| crystal | space group | case | method | remark | result |
|---|---|---|---|---|---|
| Ru | P63/mmc | ordered alloy formed by replacing 1 out of every 16 Ru atoms with Rh, neutral Ru15Rh cell of symmetry P-6m2, in tension along [0001], other stresses relaxed | DFT (r2SCAN) | - | ΔV/V0 at 1% tensile strain 0.5 %; ΔV/V0 at 2.5% tensile strain 1.4 %; ΔV/V0 at 5% tensile strain 3.0 %; ΔV/V0 at 7.5% tensile strain 4.7 %; ΔV/V0 at 8.8% tensile strain 5.5 %; ΔV/V0 at 10% tensile strain 6.2 % |
| monoclinic HfO2 | - | pair made of Hf-site Ca and Hf-site W, charge +1, spin 1/2, about C1 symmetry, nucleus: O with 3 Hf at 2.04 to 2.19 Å, 2.8 Å from the atom with the most spin | PBEsol on HSE06 geometries | this charge is never the stable one; the sign means little, as η is near 1 | quadrupolar coupling constant χ of oxygen-17 -1.42 MHz |
| F-terminated Si(100)-(2×1) (one F per dimer atom) | - | etch step (*Si)2(*SiF)SiF + F(g) → (*Si)2SiF2 + *SiF• (F• breaking the Si-Si dimer bond; biaxially strained by -2%), 1.14 nm² cell | HSE06-D3(BJ)//r2SCAN+rVV10 | not checked against measurements | E(product) − E(separated reactants) -3.77 eV |
| 4H-SiC | - | pair made of Si-site Be and Si-site Ti, 4H polytype, charge -1, spin 1/2, on the hexagonal site of Si and the quasi-cubic site of Si, about C1 symmetry, nucleus: Be with 3 C at 1.82 to 1.84 Å, part of the defect, 2.25 Å from the atom with the most spin | hybrid DFT (HSE06) | - | A_iso(⁹Be) 3.51 MHz; axial hyperfine constant (A∥ − a_iso)/2 of the ⁹Be nucleus -1.52 MHz; ⁹Be nuclear quadrupolar coupling constant CQ 1.61 MHz; asymmetry parameter η 0.11; site spin magnetisation (Voronoi-cell integration) 0.055 electrons; spin-up minus spin-down s occupation in the atom's PAW sphere -0.002 electrons |